With r²SCAN, we obtain for neutral antisite strontium on the magnesium sublattice in BaSrMg2Si2 [P4mm] (cell size N_atoms = 24) an average outward displacement of the defect's nearest neighbors of 0.153 Å and a maximum host-atom displacement of 0.168 Å. With r²SCAN, we obtain for a neutral Au vacancy in Ca3Pd2Au [Cmmm] (24-atom cell) an average outward displacement of the defect's nearest neighbors of -0.007 Å and a maximum host-atom displacement of 0.028 Å. With r²SCAN, we obtain for a neutral Sc vacancy in YScTe [P4/nmm] (24-atom cell) an average outward displacement of the defect's nearest neighbors of -0.125 Å and a maximum host-atom displacement of 0.315 Å. Calculations on a neutral oxygen vacancy defect (site 3 of 5) in Ni2VPO7 [Cm] (cell size N_atoms = 33) with r²SCAN yield an average outward displacement of the defect's nearest neighbors of -0.156 Å and a maximum host-atom displacement of 0.196 Å. With r²SCAN, we obtain for neutral antisite aluminum on the silicon sublattice in PtAl4Si [R-3m] (cell size N_atoms = 24) an average outward displacement of the defect's nearest neighbors of 0.031 Å and a maximum host-atom displacement of 0.036 Å. With GGA-PBEsol, we obtain for a neutral Te vacancy in MgTl2SiTe4 [I-42m] (32-atom cell) an average outward displacement of the defect's nearest neighbors of -0.188 Å and a maximum host-atom displacement of 0.337 Å. Calculations on a neutral tin vacancy defect (4-fold site) in Sr2Rh4ZnSn3 [P-4m2] (cell size N_atoms = 30) with r²SCAN yield an average outward displacement of the defect's nearest neighbors of -0.169 Å and a maximum host-atom displacement of 0.172 Å. With r²SCAN, we obtain for a neutral oxygen vacancy defect (site 2 of 2) in α-B2O3 [P3_121] (cell size N_atoms = 45) an average outward displacement of the defect's nearest neighbors of -0.291 Å and a maximum host-atom displacement of 0.347 Å. Calculations on a neutral Fe-on-Mg antisite in Mg2FeO4 [Fddd] (28-atom cell) with r²SCAN yield an average outward displacement of the defect's nearest neighbors of -0.182 Å and a maximum host-atom displacement of 0.196 Å. Calculations on neutral antisite magnesium on the gallium sublattice in SrMg2AuGa [I4mm] (cell size N_atoms = 25) with r²SCAN yield an average outward displacement of the defect's nearest neighbors of 0.106 Å and a maximum host-atom displacement of 0.166 Å. With r²SCAN, we obtain for a neutral iridium vacancy defect (next to 10 Ir and 2 Ta) in TaIr7 [Fm-3m] (cell size N_atoms = 32) an average outward displacement of the defect's nearest neighbors of -0.024 Å and a maximum host-atom displacement of 0.085 Å. With r²SCAN, we obtain for a neutral Zr vacancy in ZrZn3 [P63/mmc] (24-atom cell) an average outward displacement of the defect's nearest neighbors of -0.151 Å and a maximum host-atom displacement of 0.392 Å. With r²SCAN, we obtain for a neutral oxygen vacancy defect (site 3 of 3) in Sr3La4O9 [R3] (cell size N_atoms = 32) an average outward displacement of the defect's nearest neighbors of 0.182 Å and a maximum host-atom displacement of 0.605 Å. With r²SCAN, we obtain for a neutral aluminum vacancy defect in NbAuAl2 [P4/mmm] (cell size N_atoms = 32) an average outward displacement of the defect's nearest neighbors of -0.035 Å and a maximum host-atom displacement of 0.084 Å. With r²SCAN, we obtain for a neutral phosphorus vacancy defect (next to 4 B) in Al2B4N3P3 [C222] (cell size N_atoms = 48) an average outward displacement of the defect's nearest neighbors of 0.223 Å and a maximum host-atom displacement of 0.246 Å. With r²SCAN, we obtain for a neutral Pt vacancy (site 2 of 4) in Pt9In2Bi [P4/mmm] (24-atom cell) an average outward displacement of the defect's nearest neighbors of -0.041 Å and a maximum host-atom displacement of 0.139 Å.